Calculated properties

## one Zn atom on free-standing monolayer 1H-NbS2 with one S vacancy in the upper face
rev-vdW-DF2 results
remark: not checked against measurements; from below, a trap on the path costs more to leave
barrier to pass through the sheet from where it lands (from above): 2.81 eV
barrier to pass through the sheet from where it lands (from below): 2.19 eV

## one Ru atom on free-standing single-layer h-BN with a one-ring hole of six atoms, mono-H-terminated at its 6 rim atoms
rev-vdW-DF2 on r2SCAN+rVV10 geometries results
remark: not checked against measurements; a lower site may be missing; the atom pulls one of the sheet's from its place; a trap on the path costs more to leave; leaving the opening costs more
barrier to pass through the sheet from where it lands: 0.37 eV